DFT results

formula, space group, system, method, remark, substitution energy [eV]
PdPtSb₂, #164, "silicon incorporated on the antimony sublattice (Si_Sb), 1 of 18 replaced", DFT (PBEsol), -, -0.39
SrP4, P-1, "K substituting for Sr, 1 in 6", TM, doubtful: it includes the strain energy of another functional's geometry, 2.03
In₃Ga₃As₂Sb₄, #25, "zinc incorporated on the gallium sublattice (Zn_Ga) (site 1 of 3), 1 of 6 replaced", PET-MAD-S 1.6 (machine-learned potential), -, 0.34
Mg₅Pd₆Sn, #10, "lithium incorporated on the palladium sublattice (Li_Pd) (next to 7 Mg, 6 Pd and 1 Sn), 1 of 12 replaced", SevenNet-0 (machine-learned potential), doubtful, 0.76
Ru₂CoCu₄Al, #160, "lead incorporated on the aluminum sublattice (Pb_Al), 1 of 4 replaced", r2SCAN meta-GGA, -, 2.47
D019 Ti₃In, -, "tin incorporated on the titanium sublattice (Sn_Ti), 1 of 18 replaced", r²SCAN+SOC, -, 0.03
TiPdSi, #62, "magnesium incorporated on the titanium sublattice (Mg_Ti), 1 of 8 replaced", DFT-LDA, doubtful: it includes the strain energy of another functional's geometry, 1.43
Ta₂RuNiSn₂, #122, "cobalt incorporated on the ruthenium sublattice (Co_Ru), 1 of 4 replaced", WC, doubtful: it includes the strain energy of another functional's geometry, 0.16
ZrPdSi, #62, "vanadium incorporated on the zirconium sublattice, 1 of 8 replaced", r²SCAN+D3(BJ), -, 1.87
CaAlSi, #109, "antimony incorporated on the silicon sublattice (Sb_Si), 1 of 10 replaced", HSE06 hybrid DFT, -, -0.25
Ni₆CuIn₅, #187, "gallium incorporated on the indium sublattice (Ga_In) (site 2 of 4), 1 of 15 replaced", HSE06 hybrid DFT, -, -0.41
Sr₃Cu₂O₇, #139, "barium incorporated on the strontium sublattice (Ba_Sr) (9-fold site), 1 of 12 replaced", HSE06 hybrid DFT, -, 0.42